Computed values

- V_O defect in the interface region of a-La2O3 on a-HfO2, d = 4.5 Å from interface 2 into a-La2O3, local coordination 4 × La: HISS (remark: one site in one model; shallow levels aren't counted; a lower structure may be missing) stable charge state q at EF = EV (amorphous La2O3) 2 e, q(EF = E_CBM), a-La2O3 0.00 e
- V_O defect in the interface region of a-La2O3 on a-SiO2, z = 0.8 Å into a-La2O3 (z = 0 at interface 2), bonding neighbors: 3 La, 1 Si: TASK (remark: one site in one model; shallow levels aren't counted; the defect moves or rebonds away from this site; a nearby site is lower; a lower state of another sort isn't counted; a lower structure may be missing) stable charge state q at EF = EV (amorphous La2O3) 2 e, q(EF = E_CBM), a-La2O3 0.00 e